Simulation summary

[DFT (PBEsol)] tetragonal lutetium pyrogermanate: low-frequency dielectric constant = 11.6
[DFT (r2SCAN)] cesium cyanide (Pmmn): low-frequency dielectric constant = 5.0
[DFT (PBEsol)] lanthanum oxyorthosilicate (C2/c), under biaxial strain of +3% in the (001) plane: low-frequency dielectric constant = 13.7
[DFT (PBEsol)] Na2BeSnP2 (P3m1): low-frequency dielectric constant = 14.4
[DFT (r2SCAN)] aluminum oxide (Pbca): low-frequency dielectric constant = 10.8; vs experimental value: Al2O3 (α, R-3c): static permittivity = 10 (ceramic)
[DFT (PBEsol)] UCdO4 (R-3m), under biaxial strain of +3% in the (0001) plane: low-frequency dielectric constant = 25.1
[DFT (PBEsol)] Ga5ScN6 (Pmm2): low-frequency dielectric constant = 11.1
[DFT (PBEsol)] RbVN2 (Fd-3m) (remark: doubtful): low-frequency dielectric constant = 77.7